SevenNet-l3i5 (machine-learned potential) gives C1 Si2 (space group Imm2) a formation enthalpy of 0.1 eV atom⁻¹.

WC predicts that cubic perovskite BaTiO3 has a formation enthalpy of -3.4 eV atom⁻¹. In the lab, BaTiO3 (P4mm) shows a formation enthalpy of -1659.8 kJ/mol (298 K).

PET-MAD-S 1.6 (machine-learned potential) predicts that InGaAl4N6 (space group P3m1) has a formation enthalpy of -1.2 eV atom⁻¹.

PET-OMAD-S (machine-learned potential) predicts that Al1 As4 Ga3 (space group R3m) has a formation enthalpy of -0.3 eV atom⁻¹.

MACE-MPA-0 (machine-learned potential) predicts that Co1 Ir2 Ru1 (space group C2/m) has a formation enthalpy of 0.0 eV atom⁻¹.

GGA-PBEsol gives Cd6 Hg1 Se1 Te6 (space group Cm) (remark: doubtful: it includes the strain energy of another functional's geometry) a formation enthalpy of -0.3 eV atom⁻¹.

PET-MAD-S 1.6 (machine-learned potential) predicts that F1 N1 Nb1 (space group Cmmm) has a formation enthalpy of -1.7 eV atom⁻¹.

PBE+rVV10L gives TiSiO4 (space group F-43m) a formation enthalpy of -2.9 eV atom⁻¹.

DFT-LDA predicts that zincblende SiC (remark: doubtful: it includes the strain energy of another functional's geometry) has a formation enthalpy of -0.3 eV atom⁻¹. When it is measured, the formation enthalpy is -62.7 kJ/mol (3C, 298 K).

PET-OMAD-S+D3(BJ) (machine-learned potential) predicts that Ge5 N8 Si1 (space group I-4) has a formation enthalpy of -0.4 eV atom⁻¹.

MACE-MPA-0 (machine-learned potential) predicts that In5BN6 (space group Pmm2) has a formation enthalpy of 0.1 eV atom⁻¹.

rSCAN gives Pd1 Pt1 Si1 (space group I-4m2) (remark: doubtful: it includes the strain energy of another functional's geometry) a formation enthalpy of -0.7 eV atom⁻¹.